DFT results

We ran rev-vdW-DF2 with HSE06 band edges on vanadium on the Si site in beta-silicon nitride (chemical potentials referenced to the elemental phases) (remark: not checked against measurements) and found that its formation energy with the Fermi level at midgap is 1.91 eV and its lowest-formation-energy charge state at midgap is 0.00 e.

When Be on the Si site in zinc-blende GeSi (chemical potentials referenced to the elemental phases) is calculated with r2SCAN with HSE06 band edges (remark: not checked against measurements), the formation energy with the Fermi level at midgap is 1.01 eV and the lowest-formation-energy charge state at midgap is -2 e.

We ran rev-vdW-DF2 with HSE06 band edges on interstitial Mg in h-BN (P63/mmc) (with the pure elements as reservoirs) (remark: a lower state may be missing; an unsure finite-size correction; not checked against measurements) and found that its formation energy with the Fermi level at midgap is 2.89 eV and its lowest-formation-energy charge state at midgap is 2 e.

We ran rev-vdW-DF2 with HSE06 band edges on Ag on the Ga site in α-gallium oxide (R-3c, #167) (chemical potentials referenced to the elemental phases) (remark: not checked against measurements) and found that its formation energy with the Fermi level at midgap is 6.12 eV and its lowest-formation-energy charge state at midgap is 0.00 e.

When Gd on Ta's site in B-Ta2O5 (C2/c) (with the pure elements as reservoirs) is calculated with DFT-HSE06 (remark: a hybrid suits this metal reservoir poorly; the guest's 4f shell is frozen; not checked against measurements), the formation energy with the Fermi level at midgap is 1.76 eV, the lowest-formation-energy charge state at midgap is -2 e, the defect formation energy of the 0 charge state for EF at the valence band edge is 4.11 eV and the defect formation energy of the -2 charge state for EF at the valence band edge is 6.52 eV.

When C on Ge's site in diamond-cubic Ge (Fd-3m) (with the pure elements as reservoirs) is calculated with r2SCAN with HSE06 band edges (remark: an unsure finite-size correction; not checked against measurements), the formation energy with the Fermi level at midgap is 2.58 eV and the lowest-formation-energy charge state at midgap is 0.00 e.

When Na on the Y site in C-type yttrium oxide (Wyckoff 8a site with 6 O neighbours, mean distance 2.28 Å, chemical potentials set to the elemental phases) is calculated with rev-vdW-DF2 with HSE06 band edges (remark: not checked against measurements), the formation energy with the Fermi level at midgap is 6.06 eV and the lowest-formation-energy charge state at midgap is -2 e.

We ran r2SCAN+rVV10 with HSE06 band edges on Mg at an interstitial site in 2H-molybdenum diselenide (P63/mmc, #194) (chemical potentials referenced to the elemental phases) (remark: a lower state may be missing; not checked against measurements) and found that its formation energy with the Fermi level at midgap is 0.21 eV and its lowest-formation-energy charge state at midgap is 2 e.

We ran r2SCAN with HSE06 band edges on a B substitutional in diamond cubic silicon (chemical potentials referenced to the elemental phases) (remark: not checked against measurements) and found that its formation energy with the Fermi level at midgap is 0.71 eV and its lowest-formation-energy charge state at midgap is -1 e.

We ran DFT-HSE06 on interstitial B in 3R-MoS2 (R3m) (with the pure elements as reservoirs) (remark: a lower state may be missing; not checked against measurements) and found that its formation energy with the Fermi level at midgap is 3.44 eV, its lowest-formation-energy charge state at midgap is -1 e, its defect formation energy of the +1 charge state for EF at the valence band edge is 3.05 eV, its defect formation energy of the 0 charge state for EF at the valence band edge is 3.54 eV and its defect formation energy of the -1 charge state for EF at the valence band edge is 4.10 eV.

We ran DFT-HSE06 on Pt on the Si site in 3C-silicon carbide (chemical potentials referenced to the elemental phases) (remark: a hybrid suits this metal reservoir poorly; not checked against measurements) and found that its formation energy with the Fermi level at midgap is 5.19 eV, its lowest-formation-energy charge state at midgap is 1 e, its defect formation energy of the +2 charge state for EF at the valence band edge is 3.36 eV, its defect formation energy of the +1 charge state for EF at the valence band edge is 4.08 eV, its defect formation energy of the 0 charge state for EF at the valence band edge is 5.29 eV and its defect formation energy of the -1 charge state for EF at the valence band edge is 7.02 eV.

When Rh on the Ga site in CuAu-I AlGaAs2 (ordered structure, atoms exchanged with the bulk elements) is calculated with r2SCAN with HSE06 band edges (remark: not checked against measurements), the formation energy with the Fermi level at midgap is 2.11 eV and the lowest-formation-energy charge state at midgap is 0.00 e.